{"formula": "Si(111) surface with each outermost Si atom capped by one H atom", "case": "O atom (in C2H5O2; bonded to C, and to Si of the surface) of reacted acetic acid (turned into C2H5O2 (with H from the slab, on Si)), adsorbed at an areal density of 0.87/nm²", "xc": "HSE06 ΔSCF on r²SCAN+rVV10 geometries", "remark": "other products may be lower", "BE(O 1s) relative to E_vac of the surface prior to adsorption (single-line experimental calibration) [eV]": 536.36}
{"formula": "hydroxylated (-111) surface of monoclinic ZrO2 with 4.5 bridging OH groups per nm²", "case": "surface O atom (bonded to H and Zr; accepting an H bond from N; 0.4 Å above the adsorbate-free surface's top heavy atom) beside intact adsorbed SiMe3(NHSiMe3), adsorbed at an areal density of 0.75/nm²", "xc": "r²SCAN ΔSCF on r²SCAN+rVV10 geometries", "remark": "its lab check passed, but had no case like this; a bond of the surface opens", "BE(O 1s) relative to E_vac of the surface prior to adsorption (single-line experimental calibration) [eV]": 535.53, "O 1s CLS relative to the substrate component [eV]": 0.86, "initial-state part of BE(O 1s) − BE(substrate O 1s) [eV]": -0.10, "O 1s final-state shift vs. the substrate line [eV]": 0.96}
{"formula": "α-cristobalite SiO2(101) slab terminated by 2.4 Me3SiO and 2.4 OH groups per nm² of surface", "case": "O atom (in OH; bonded to H, and to C of the surface; accepting an H bond from O, donating an H bond to O) of reacted H2O2 (split into CH4O (with CH3 from the slab, with no bond to the surface) and OH (on Si)), adsorbed at an areal density of 0.61/nm²", "xc": "HSE06 ΔSCF on r²SCAN+rVV10 geometries", "remark": "its lab check passed, but had no case like this; one of several forms of this termination; other products may be lower", "BE(O 1s) relative to E_vac of the surface prior to adsorption (single-line experimental calibration) [eV]": 537.58, "O 1s CLS relative to the substrate component [eV]": 0.35}
{"formula": "Ru(0001)-(2×2) with 0.25 ML of O in hcp sites", "case": "O atom (in CO; bonded to C) of the adsorbed product of the step Ru(dmbd)(CO)3 → Ru(dmbd)(CO)2* + CO* (dmbd = 2,3-dimethylbutadiene), adsorbed at an areal density of 0.99/nm²", "xc": "RPBE ΔSCF on r²SCAN+rVV10 geometries", "remark": "its lab check passed, but had no case like this; the product may have lower forms", "O 1s core-level binding energy relative to E_F (calibrated against one experimental peak) [eV]": 531.89}
{"formula": "non-crystalline Al2O3 carrying 7.2 fluorine atoms per nm² of surface", "case": "surface O atom (bonded to Al, and to Ti of the adsorbate; 0.4 Å above the adsorbate-free surface's top heavy atom) beside intact adsorbed TiCl4, adsorbed at an areal density of 0.90/nm²", "xc": "r²SCAN ΔSCF on r²SCAN+rVV10 geometries", "remark": "its lab check passed, but had no case like this; one small patch, and a learned potential made the glass; the surface is metastable, as it has a lower form; partly dissociated, with a bond stretched by over 18%; a bond of the surface opens", "BE(O 1s) relative to E_vac of the surface prior to adsorption (single-line experimental calibration) [eV]": 537.27, "O 1s CLS relative to the substrate component [eV]": -0.45, "initial-state part of BE(O 1s) − BE(substrate O 1s) [eV]": 0.11, "O 1s final-state shift vs. the substrate line [eV]": -0.56}
{"formula": "HfO2 (monoclinic, (010) orientation) between TiN(001) electrode layers", "case": "O atom (bonded to 3 Hf at 2.04 to 2.16 Å; 3.1 Å from the defect's centre; 4.4 Å into the monoclinic HfO2(010) from the electrode's outer plane) at N on O's site (2.1 Å into the monoclinic HfO2(010) from the electrode's outer plane) in a stack", "xc": "PBEsol ΔSCF on r²SCAN geometries", "remark": "atoms' shifts narrowly missed their lab check; one small model of the interface; the stack has a lower, rebuilt form; includes a wider rearrangement of the stack; atoms move off their sites; the oxide's binding energies are probably too high", "O 1s core-level binding energy referenced to E_F and calibrated against one experimental peak [eV]": 532.01}
{"formula": "bare Mo(110)", "case": "O atom (in C8H10O2Ru; bonded to C, and to 2 Mo of the surface) of reacted tricarbonyl(2,3-dimethylbutadiene)ruthenium (split into C8H10O2Ru (on Mo) and CO (on Mo)), coverage 0.89 per nm²", "xc": "RPBE ΔSCF on r²SCAN+rVV10 geometries", "remark": "its lab check passed, but had no case like this; other products may be lower", "O 1s core-level binding energy relative to E_F (calibrated against one experimental peak) [eV]": 531.25}
{"formula": "a-HfO2 with OH coverage of 6.7 nm⁻²", "case": "surface O atom (bonded to H and Hf, and to C of the adsorbate; donating an H bond to O; 0.4 Å below the adsorbate-free surface's top heavy atom) beside intact adsorbed butanal, adsorbed at an areal density of 0.84/nm²", "xc": "HSE06 ΔSCF on r²SCAN+rVV10 geometries", "remark": "its lab check passed, but had no case like this; one small patch, and a learned potential made the glass; a bond of the surface opens", "BE(O 1s) relative to E_vac of the surface prior to adsorption (single-line experimental calibration) [eV]": 537.54, "O 1s CLS relative to the substrate component [eV]": 3.19}
{"formula": "pristine W(110)", "case": "O atom (in CO; bonded to C, and to W of the surface) of the adsorbed product of the step Ru(dmbd)(CO)3 → Ru(dmbd)(CO)2* + CO* (dmbd = 2,3-dimethylbutadiene), adsorbed at an areal density of 0.88/nm²", "xc": "r²SCAN ΔSCF on r²SCAN+rVV10 geometries", "remark": "its lab check passed, but had no case like this; the product may have lower forms", "O 1s core-level binding energy relative to E_F (calibrated against one experimental peak) [eV]": 531.07}
{"formula": "bare (110) face of NiAl", "case": "O atom (in C5CrO5; bonded to C; one of 4 alike) of reacted Cr(CO)6 (split into C5CrO5 (on Al and Ni) and CO (on Ni)), adsorbed at an areal density of 1.08/nm²", "xc": "r²SCAN ΔSCF on r²SCAN+rVV10 geometries", "remark": "its lab check passed, but had no case like this; other products may be lower", "O 1s core-level binding energy relative to E_F (calibrated against one experimental peak) [eV]": 531.93}
{"formula": "a-InGaZnO4 with OH coverage of 6.9 nm⁻²", "case": "surface O atom (bonded to Zn and Ga, and to Si of the adsorbate; 0.5 Å below the adsorbate-free surface's top heavy atom) beside reacted trisilylamine (split into H8NSi3 (on O) and H (on Ga)), adsorbed at an areal density of 0.86/nm²", "xc": "PBEsol ΔSCF on r²SCAN+rVV10 geometries", "remark": "its lab check passed, but had no case like this; one small patch, and a learned potential made the glass; the surface is metastable, as it has a lower form; other products may be lower", "BE(O 1s) relative to E_vac of the surface prior to adsorption (single-line experimental calibration) [eV]": 536.13, "O 1s CLS relative to the substrate component [eV]": 1.48}
{"formula": "clean cubic TaN(100) in a distorted geometry", "case": "O atom (bonded to H and C, and to Ta of the surface) of intact adsorbed MeOH, adsorbed at an areal density of 0.65/nm²", "xc": "r²SCAN ΔSCF on r²SCAN+rVV10 geometries", "remark": "its lab check passed, but had no case like this; the thin slab distorts; the surface is metastable, as it has a lower form; the slab is probably too thin, so it may be 0.4 eV off", "O 1s core-level binding energy relative to E_F (calibrated against one experimental peak) [eV]": 534.62}